The (100) surface of NbTa2TiC4 (I-4m2, No. 119) (t_film = 11.0 Å) was studied in hybrid DFT (HSE06), where its calculated band gap equals 0.00 eV.
Within DFT (PBEsol), the (11-20) surface of ZrLaSbO6 (P312, No. 149) (t_film = 10.8 Å) is found to have a calculated band gap of 2.79 eV.
Within hybrid DFT (HSE06), the (11-20) surface of CdBaOPo (P6_3mc, No. 186) (t_film = 11.1 Å) is found to have a calculated band gap of 2.20 eV.
Sr2NH (R-3m) was studied in GW (G₀W₀@r²SCAN), where its calculated band gap equals 2.58 eV.
A 2D sheet of ReOF2 (C2/m, No. 12) (2 monolayers) was studied in HISS, where its calculated band gap equals 0.00 eV.
Within MS1, the (110) surface of HfLa4As5 (I4, No. 79) (t_film = 13.3 Å) is found to have a calculated band gap of 0.00 eV.
Within hybrid DFT (HSE06), the (100) surface of NiSe (P4_2/mnm, No. 136) (t_film = 9.6 Å) is found to have a calculated band gap of 0.00 eV.
A (100) surface slab of CaRbCsCl4 (~8 Å thick, outermost Ca replaced by Ba) was studied in HSEsol, where its calculated band gap equals 5.70 eV.
Within vdW-DF-cx, a (100) surface slab of AgNbHf (~8 Å thick, outermost Ag replaced by Cu) is found to have a calculated band gap of 0.00 eV.
HgSnSe2 (R3m, No. 160) was studied in HSE06@PBE, where its calculated band gap equals 0.56 eV.
The (010) surface of HgCdSe2 (Cm, No. 8) (t_film = 8.7 Å) was studied in DFT (PBEsol), where its calculated band gap equals 0.89 eV.
Within hybrid DFT (HSE06), a (010) surface slab of CuHf2Ge (thickness ≈ 8 Å, indices referred to the ordered cell, Au substituted for the outermost Cu) is found to have a calculated band gap of 0.00 eV.